With r2SCAN, we obtain for SrTaAsO6 (P312) an elastic constant C11 of 259 GPa, an elastic constant C12 of 128 GPa, an elastic constant C13 of 57.1 GPa, an elastic constant C33 of 119 GPa, an elastic constant C44 of 41.8 GPa and an elastic constant C15 of 19.4 GPa.